Calculated properties

* BiSnO$_{2}$I (space group I4mm): rev-vdW-DF2 lowest Γ-point phonon frequency excluding acoustic modes (imaginary reported as negative) 64.49 cm^-1, mean κ$_{lat}$ (T = 300 K) 3.522 W m⁻¹ K⁻¹, lattice contribution to the thermal conductivity normal to the c axis at 300 K 4.893 W m⁻¹ K⁻¹, lattice thermal conductivity in the c direction at 300 K 0.778 W m⁻¹ K⁻¹, average lattice thermal conductivity of the isotopically pure crystal at 300 K 3.529 W m⁻¹ K⁻¹
* tantalum niobium germanide (Ta$_{2}$Nb$_{3}$Ge) (space group R$\bar{3}$m): DFT-PBEsol lowest Γ-point phonon frequency excluding acoustic modes (imaginary reported as negative) 78.67 cm^-1, 300 K lattice-scattering resistivity in the basal plane 55.38 μΩ-cm, e-ph resistivity at 300 K (I ∥ c) 53.84 μΩ-cm, dimensionless electron–phonon coupling λ$_{el}$-ph 0.887, electron MFP at 300 K 2.272 nm
* Lu-Rh-Ni compound Lu$_{3}$RhNi$_{2}$ (space group P4/mmm): SevenNet-l3i5 (machine-learned potential) lowest Γ-point phonon frequency excluding acoustic modes (imaginary reported as negative) 41.52 cm^-1
* In$_{3}$TlH$_{4}$Te$_{4}$ (space group P1): MACE-MPA-0+D3(BJ) (machine-learned potential) (remark: doubtful: it relaxed to a cell whose proportions differ from the given one's by over 8%) lowest Γ-point phonon frequency excluding acoustic modes (imaginary reported as negative) -79.50 cm^-1
* Mn-Os-Al compound MnOsAl (space group P4/nmm), under uniaxial strain of +2% in the [100] direction: PET-OMat-S (machine-learned potential) lowest Γ-point phonon frequency excluding acoustic modes (imaginary reported as negative) 114.1 cm^-1
* Ge3Se2Te (space group P21/m): DFT-PBEsol (remark: doubtful: the cell's symmetry or starting geometry may have kept it from a lower structure) lowest Γ-point phonon frequency excluding acoustic modes (imaginary reported as negative) -88.34 cm^-1
* Ti-Mo-Al compound TiMo$_{4}$Al$_{3}$ (space group I4/mmm): PET-OMat-S (machine-learned potential) lowest Γ-point phonon frequency excluding acoustic modes (imaginary reported as negative) 93.14 cm^-1
* Cd-Pt-Cu compound Cd$_{3}$Pt$_{4}$Cu (space group I4/mmm): DFT-r2SCAN lowest Γ-point phonon frequency excluding acoustic modes (imaginary reported as negative) 69.08 cm^-1